Calculated properties

1. La12Ag5In (Immm): r2SCAN states at the Fermi level 1.25 per eV per atom
2. tetragonal SrMg2Au2 (No. 139): r2SCAN states at the Fermi level 0.51 per eV per atom